We ran r²SCAN+rVV10 on Ba5In4S7Te4 [Imm2] and found that its CBM effective mass is 0.25 m_0.

When Rb2TlAgCl6 [P21/c] is calculated with r²SCAN+rVV10, the number of electrons in occupied 4p states per Rb atom is 6.0, the occupied Rb 4p band center relative to the valence band maximum is -9.54 eV, the number of electrons in occupied 6s states per Tl atom is 1.1, the occupied Tl 6s band center relative to the valence band maximum is -6.52 eV, the number of electrons in occupied 6p states per Tl atom is 1.3 and the number of electrons in occupied 4d states per Ag atom is 9.8.

When Sr2Pd4CuSn3 [P-4m2] is calculated with r²SCAN, the number of electrons in occupied 4d states per Pd atom is 9.4, the mean energy of the filled palladium 4d states measured from the Fermi level is -3.19 eV, the number of electrons in occupied 3d states per Cu atom is 9.8, the mean energy of the filled copper 3d states measured from the Fermi level is -2.25 eV, the number of electrons in occupied 5s states per Sn atom is 1.5 and the mean energy of the filled tin 5s states measured from the Fermi level is -7.59 eV.

When HfIn3Te8Y3 [R-3m] is calculated with r²SCAN+rVV10, the principal EFG component V_zz at the Y site is -1.12 ×10²¹ V/m², the electric field gradient asymmetry η at the yttrium nucleus is 0.23, the principal EFG component V_zz at the In site is -1.55 ×10²¹ V/m², the electric field gradient asymmetry η at the indium nucleus is 0.36, the absolute value of the nuclear quadrupole coupling constant of indium is 29.0 MHz and the highest zero-field quadrupole resonance frequency of the In nuclei is 4.78 MHz.

When Lu15O24Zr [C2] is calculated with r²SCAN, the volumetric mass density is 9.28 g/cm^3.

When Ni4Pt3Zn [C2] is calculated with r²SCAN, the mean Bader effective charge Q_B of Ni is 0.26 e, the mean Bader effective charge Q_B of Pt is -0.55 e and the mean Bader effective charge Q_B of Zn is 0.61 e.

When CrLaSe3 [Pnma] is calculated with r²SCAN, the rigidity modulus is 41.3 GPa, the E-modulus is 105 GPa, the ν is 0.27, the volumetric mass density is 6.23 g/cm^3, the incompressibility K is 74.8 GPa and the A_U is 0.45.

When Ga2NdNi [Cmmm] is calculated with r²SCAN, the mean Nd Bader volume is 20.4 Å³, the mean Ni Bader volume is 15.8 Å³ and the mean Ga Bader volume is 19.7 Å³.

We ran r²SCAN shifted to the HSE06 gap on LiAgF2 [C2/m] and found that its zero-frequency electronic refractive index is 1.79, its high-frequency dielectric constant is 3.21, its index of refraction n for 589 nm light is 1.83, its optical anisotropy Δn in the long-wavelength limit is 0.107, its birefringence value (Δn) at λ = 589 nm is 0.123 and its reciprocal dispersive power is 29.

When BaCe2MnN4 [Cmcm] is calculated with r²SCAN, the conduction-band effective mass along a is 1.2 m_0, the conduction-band effective mass along c is 3.5 m_0 and the m_e*[010] is 3.8 m_0.

We ran r²SCAN on BaNi4Ga2 [P42/mnm] and found that its DOS(E_F) is 0.48 per eV per atom.

When Ag4RuSc5 [P4/mmm] is calculated with r²SCAN, the rigidity modulus is 38.4 GPa, the E-modulus is 102 GPa, the ν is 0.33, the volumetric mass density is 6.57 g/cm^3, the incompressibility K is 97.9 GPa and the A_U is 0.24.